orthorhombic Mg$_{4}$La$_{2}$PtAg intermetallic (Amm2), (110)-oriented surface, thickness t = 5.8 Å by r²SCAN => average DOS within approximately ±0.2 eV of the Fermi level 0.764 states/eV per atom
MgLaCu$_{2}$ intermetallic, (10$\bar{1}$0)-oriented slab, approximately 8 Å thick, with Co on the outermost Cu sites by PBEsol+SOC => average DOS within approximately ±0.2 eV of the Fermi level 0.828 states/eV per atom, largest atomic spin magnetic moment 0.902 μB, maximum absolute m$_{orb}$ over all atomic sites 0.058 μB
Sc$_{2}$HfCu intermetallic, (110)-oriented slab, ~9 Å thick, indexed on the ordered crystal's axes, outermost Cu replaced by Au by r²SCAN => average DOS within approximately ±0.2 eV of the Fermi level 1.058 states/eV per atom
orthorhombic La$_{2}$AlSi (lanthanum aluminum silicide) (Pmc2$_{1}$) by rev-vdW-DF2 => average DOS within approximately ±0.2 eV of the Fermi level 1.026 states/eV per atom
tetragonal HfTaSe (hafnium tantalum selenide) (P4/nmm), isolated sheet, thickness of 3 layers by rev-vdW-DF2 => average DOS within approximately ±0.2 eV of the Fermi level 0.606 states/eV per atom
monoclinic Hf$_{2}$NiGe$_{2}$ (hafnium nickel germanide) (C2/m), (010)-oriented surface, thickness t = 3.9 Å by BLYP => average DOS within approximately ±0.2 eV of the Fermi level 0.743 states/eV per atom
Ag4Cu3 (C2/m) by TM => average DOS within approximately ±0.2 eV of the Fermi level 0.285 states/eV per atom
orthorhombic Ca$_{3}$InGa intermetallic (Cmcm) by vdW-DF-cx => average DOS within approximately ±0.2 eV of the Fermi level 0.516 states/eV per atom
rhombohedral CaAg$_{2}$Ga intermetallic (R$\bar{3}$m), (10$\bar{1}$0)-oriented surface, thickness t = 6.5 Å by HSE06 => average DOS within approximately ±0.2 eV of the Fermi level 0.409 states/eV per atom
hexagonal ScZn$_{2}$ intermetallic (P6$_{3}$/mmc), (10$\bar{1}$0)-oriented surface, thickness t = 9.0 Å by vdW-DF-C09 => average DOS within approximately ±0.2 eV of the Fermi level 0.894 states/eV per atom
Sc2TiZn3 (P4/mmm), (110) surface, 4.6 Å film by GAM => average DOS within approximately ±0.2 eV of the Fermi level 1.483 states/eV per atom
Ir$_{8}$Rh intermetallic, (100)-oriented slab, roughly 8 Å in thickness, a {110} face of the cubic parent, outermost iridium substituted with gold by vdW-DF-cx => average DOS within approximately ±0.2 eV of the Fermi level 1.280 states/eV per atom
Zr2Pd3NiAl2 (P3m1) by r²SCAN => average DOS within approximately ±0.2 eV of the Fermi level 0.600 states/eV per atom
TaRu$_{2}$Ge (tantalum ruthenium germanide), (100)-oriented slab, ~8 Å thick, indexed on the ordered crystal's axes, outermost Ru replaced by Fe by HSE12 => average DOS within approximately ±0.2 eV of the Fermi level 0.349 states/eV per atom, degree of spin polarisation around E$_{F}$ -4.14 %, largest atomic spin magnetic moment 2.953 μB
tetragonal PdAg$_{8}$ intermetallic (I4/mmm), (110)-oriented surface, thickness t = 12.1 Å by r2SCAN+SOC => average DOS within approximately ±0.2 eV of the Fermi level 0.231 states/eV per atom
tetragonal NbW$_{2}$Si$_{6}$ (niobium tungsten silicide) (I4/mmm) by r²SCAN => average DOS within approximately ±0.2 eV of the Fermi level 0.202 states/eV per atom
CoNi5Zn6 (Cmmm), (010) surface, 17.4 Å film by r²SCAN => average DOS within approximately ±0.2 eV of the Fermi level 0.440 states/eV per atom
hexagonal NiSn intermetallic (P6/mmm), (10$\bar{1}$0)-oriented surface, thickness t = 10.6 Å by HSE06 => average DOS within approximately ±0.2 eV of the Fermi level 0.448 states/eV per atom
orthorhombic Ba$_{3}$Rh intermetallic (Cmcm) by SOGGA => average DOS within approximately ±0.2 eV of the Fermi level 0.930 states/eV per atom
trigonal TiWSiC$_{3}$(11$\bar{2}$0) (P3m1), thickness t = 9.5 Å by mBEEF => average DOS within approximately ±0.2 eV of the Fermi level 0.300 states/eV per atom
NiSnSb2 (P3m1), (11-20) surface, 4.1 Å film by r²SCAN => average DOS within approximately ±0.2 eV of the Fermi level 0.689 states/eV per atom
trigonal Mn$_{2}$AlO$_{6}$ (manganese aluminum oxide) (P$\bar{3}$1m), (10$\bar{1}$0)-oriented surface, thickness t = 12.2 Å by GGA-PBEsol => average DOS within approximately ±0.2 eV of the Fermi level 0.371 states/eV per atom, degree of spin polarisation around E$_{F}$ 97.15 %, largest atomic spin magnetic moment 2.304 μB
rhombohedral Bi$_{2}$AsS(11$\bar{2}$0) (R$\bar{3}$m), thickness t = 8.0 Å by GGA-PBEsol => average DOS within approximately ±0.2 eV of the Fermi level 0.373 states/eV per atom
trigonal Ir$_{2}$Rh intermetallic (P$\bar{3}$m1) by TM => average DOS within approximately ±0.2 eV of the Fermi level 1.019 states/eV per atom, average band velocity magnitude at E$_{F}$ 6.119 10⁵ m/s